| Crystal | Space group | Case | Functional | Remark | Result | expt. |
|---|---|---|---|---|---|---|
| ScVSe2Te2 | P-6m2 | - | DFT (LDA) | - | density of states within about 0.2 eV of the Fermi energy 0.675 states/eV per atom; spin polarization around the Fermi energy -3.24 %; maximum site-projected spin moment 1.297 μ_B | - |
| rhombohedral V$_4$HfCN$_4$ | No. 160 | - | DFT-PBEsol | - | density of states within about 0.2 eV of the Fermi energy 0.665 states/eV per atom | - |
| rhombohedral Ti$_5$C$_2$N$_3$ | No. 166 | +1% biaxial strain in the (0001) plane | DFT-PBE | - | density of states within about 0.2 eV of the Fermi energy 0.295 states/eV per atom | - |
| monoclinic ordered CdS$_{0.25}$Se$_{0.25}$Te$_{0.5}$ | No. 6 | - | DFT (r2SCAN) | - | density of states within about 0.2 eV of the Fermi energy 0.136 states/eV per atom | - |
| orthorhombic ordered Sb$_{0.5}$PAs$_{0.5}$Ga | No. 44 | -3% biaxial strain in the (100) plane | DFT-PBE | - | density of states within about 0.2 eV of the Fermi energy 0.180 states/eV per atom; E$_{strained}$ − E$_{unstrained}$ 17.57 meV/atom; mean in-plane normal stress in the tension-positive convention -4.005 GPa | - |
| orthorhombic ordered Ta$_{0.25}$Nb$_{0.75}$C | No. 47 | -1.5% uniaxial strain along [001] | DFT-PBE | - | density of states within about 0.2 eV of the Fermi energy 0.351 states/eV per atom | - |
| rhombohedral SbGaNAs | No. 160 | - | DFT (LDA) | - | density of states within about 0.2 eV of the Fermi energy 0.407 states/eV per atom; mean Fermi velocity ⟨v$_F$⟩ 6.083 10⁵ m/s | - |
| cubic CoTi | No. 221 | at 6 GPa | DFT-PBEsol | - | density of states within about 0.2 eV of the Fermi energy 1.348 states/eV per atom | - |
| PdCo3 | Cmmm | - | TPSS | doubtful: the average over energy may be far from the value at the Fermi level itself, and can even change the other way | density of states within about 0.2 eV of the Fermi energy 1.181 states/eV per atom | - |
| cubic Pt$_2$BeSi | No. 225 | - | DFT-PBEsol | - | density of states within about 0.2 eV of the Fermi energy 0.446 states/eV per atom; mean Fermi velocity ⟨v$_F$⟩ 7.371 10⁵ m/s | - |
| Mg2AgCd | Fm-3m | at 2 GPa | DFT-PBEsol | - | density of states within about 0.2 eV of the Fermi energy 0.263 states/eV per atom; mean Fermi velocity ⟨v$_F$⟩ 13.01 10⁵ m/s | - |
| PtMn | P4/mmm | - | DFT-PBE | not the ground state | density of states within about 0.2 eV of the Fermi energy 0.390 states/eV per atom; mean Fermi velocity ⟨v$_F$⟩ 6.021 10⁵ m/s; spin polarization around the Fermi energy -17.45 %; maximum site-projected spin moment 3.873 μ_B | ordered moment 4.3 μB (for Mn, atomically ordered) |
| orthorhombic Sc$_3$RuIr$_2$P$_3$ | No. 38 | -2% biaxial strain in the (010) plane | rVV10 | - | density of states within about 0.2 eV of the Fermi energy 0.518 states/eV per atom | - |
| InGaBi2 | P3m1 | - | DFT-PBE | - | density of states within about 0.2 eV of the Fermi energy 0.087 states/eV per atom | - |
| Cu3Ti-type Cu$_3$Sn | - | -1.2% biaxial strain in the (001) plane | DFT (LDA) | - | density of states within about 0.2 eV of the Fermi energy 0.253 states/eV per atom; E$_{strained}$ − E$_{unstrained}$ 2.283 meV/atom; mean in-plane normal stress in the tension-positive convention -2.225 GPa | - |
| rhombohedral Hf$_2$Nb$_2$VC$_5$ | No. 160 | at 4.5 GPa | DFT-PBEsol | - | density of states within about 0.2 eV of the Fermi energy 0.339 states/eV per atom | - |